{"formula": "Ti(N(CH3)2)2Cl adsorbed on Al-terminated γ-TiAl(110)", "xc": "rev-vdW-DF2", "shortest bond from adsorbate Ti to surface Ti [Å]": 2.80, "shortest bond from adsorbate Ti to surface Al [Å]": 2.82, "shortest bond from adsorbate N to surface Al [Å]": 2.00, "Ti-N bond length within the adsorbate [Å]": 2.12, "C-N bond length within the adsorbate [Å]": 1.48, "Ti-Cl bond length within the adsorbate [Å]": 2.27}